{"formula": "KAuTe2", "sg": "P4/mbm", "case": "(100) surface, 16.1 Å film", "xc": "DFT-PBEsol", "ionization potential (IP) [eV]": 5.0}
{"formula": "(100)-oriented Li₂TlAsS₄ surface", "sg": "I-42m", "case": "16.5 Å film", "xc": "DFT-PBEsol", "ionization potential (IP) [eV]": 5.9}
{"formula": "KScSe2", "case": "(11-20) film, about 14 Å thick (on the ordered crystal's own axes), with Cs for the outermost K", "xc": "DFT-HSE06", "ionization potential (IP) [eV]": 4.1}
{"formula": "In₃SeF₇", "case": "neutral F-site vacancy (V_F) (site 1 of 3) in a sheet, 33-atom cell", "xc": "DFT-r2SCAN", "remark": "doubtful", "ionization potential (IP) [eV]": 4.4}
{"formula": "(11-20)-oriented MgZn₂SSe₂ surface", "sg": "P3m1", "case": "8.0 Å film", "xc": "DFT (LDA)", "ionization potential (IP) [eV]": 6.1}
{"formula": "TeP₂O₆F₂", "sg": "P-3", "case": "2D sheet, 2 layers", "xc": "r2SCAN+D3(BJ)", "ionization potential (IP) [eV]": 7.6}
{"formula": "ZnAlSbTe", "sg": "R3m", "case": "(11-20) surface, 4.3 Å film", "xc": "DFT-HSE06", "ionization potential (IP) [eV]": 5.7}
{"formula": "(100)-oriented CsNa₂TaS₄ surface", "sg": "I-42m", "case": "10.8 Å film", "xc": "DFT-r2SCAN", "ionization potential (IP) [eV]": 6.0}
{"formula": "(10-10)-oriented BaTlSb surface", "sg": "P6₃mc", "case": "12.6 Å film", "xc": "HISS+SOC", "ionization potential (IP) [eV]": 3.3}
{"formula": "NaTaOCl₄", "sg": "C2/m", "case": "2D sheet, 1 layer", "xc": "DFT (LDA)", "ionization potential (IP) [eV]": 8.1}
{"formula": "(001)-oriented CsTl₂NbTe₄ surface", "sg": "I-42m", "case": "9.0 Å film", "xc": "DFT (LDA)", "ionization potential (IP) [eV]": 5.5}
{"formula": "Zn3Se2Te", "sg": "Cc", "case": "(010) surface, 18.4 Å film", "xc": "r2SCAN+D4", "ionization potential (IP) [eV]": 5.7}
{"formula": "(001)-oriented CrAsSe surface", "sg": "P2₁3", "case": "12.1 Å film", "xc": "mBEEF", "ionization potential (IP) [eV]": 5.3}
{"formula": "ZnInPS", "sg": "R3m", "case": "(11-20) surface, 16.0 Å film", "xc": "HISS", "ionization potential (IP) [eV]": 6.1}
{"formula": "ThOPo", "sg": "P4/nmm", "case": "sheet, 1 layer", "xc": "HSE06+D3(BJ)", "ionization potential (IP) [eV]": 5.5}
{"formula": "Mg2SeTe", "sg": "R-3m", "case": "(11-20) surface, 12.1 Å film", "xc": "HISS", "ionization potential (IP) [eV]": 5.5}
{"formula": "GaAlAsSb", "sg": "R3m", "case": "(11-20) surface, 8.4 Å film", "xc": "DFT-HSE06", "ionization potential (IP) [eV]": 5.3}
{"formula": "(11-20)-oriented Cs₃RbNa₂As₂ surface", "sg": "P3m1", "case": "8.1 Å film", "xc": "DFT-r2SCAN", "ionization potential (IP) [eV]": 2.2}
{"formula": "LaTlSSe", "sg": "R3m", "case": "(11-20) surface, 8.6 Å film", "xc": "N12-SX", "ionization potential (IP) [eV]": 4.7}
{"formula": "(11-20)-oriented Cd₂Hg₂SSe₃ surface", "sg": "P3m1", "case": "6.4 Å film", "xc": "HISS", "ionization potential (IP) [eV]": 6.6}
{"formula": "Ca3SeC3", "sg": "P-6m2", "case": "(11-20) surface, 8.1 Å film", "xc": "DFT-HSE06", "ionization potential (IP) [eV]": 3.5}
{"formula": "Bi2OSF2", "sg": "Pmc21", "case": "(110) surface, 10.3 Å film", "xc": "DFT (LDA)", "ionization potential (IP) [eV]": 6.8}
{"formula": "(110)-oriented antimony oxysulfide surface", "sg": "Cmc2₁", "case": "11.1 Å film", "xc": "DFT-r2SCAN", "ionization potential (IP) [eV]": 5.8}
{"formula": "Mg₂PbS₃", "case": "(11-20) thin film, about 8 Å thick (on the ordered crystal's own axes), with Hg for the outermost Pb", "xc": "MS-PBEl", "ionization potential (IP) [eV]": 5.9}
{"formula": "(100)-oriented KCaAs surface", "sg": "P4/nmm", "case": "7.6 Å film", "xc": "r2SCAN+D3(BJ)", "ionization potential (IP) [eV]": 3.6}
{"formula": "(100)-oriented yttrium selenide fluoride surface", "sg": "P4/nmm", "case": "11.5 Å film", "xc": "DFT (LDA)", "ionization potential (IP) [eV]": 5.6}
{"formula": "(010)-oriented Sr₆S₅Se surface", "sg": "C2/m", "case": "12.7 Å film", "xc": "DFT-HSE06", "ionization potential (IP) [eV]": 4.6}
{"formula": "MgCdTe2", "sg": "R3m", "case": "(11-20) surface, 4.6 Å film", "xc": "DFT-PBEsol", "ionization potential (IP) [eV]": 5.6}
{"formula": "(11-20)-oriented cadmium monosulfide surface", "sg": "R3m", "case": "10.3 Å film", "xc": "DFT-PBEsol", "ionization potential (IP) [eV]": 6.0, "experimental value": "CdS (P63mc): ionisation energy 7.21 eV"}
{"formula": "(100)-oriented cesium tetrafluoroantimonate surface", "sg": "C2", "case": "7.5 Å film", "xc": "mBEEF", "ionization potential (IP) [eV]": 7.2}
{"formula": "(010)-oriented AuGaS₂ surface", "sg": "Cc", "case": "8.4 Å film", "xc": "EV93", "ionization potential (IP) [eV]": 5.5}
{"formula": "(010)-oriented MgCuInTe₃ surface", "sg": "Cm", "case": "6.6 Å film", "xc": "DFT-r2SCAN", "ionization potential (IP) [eV]": 5.0}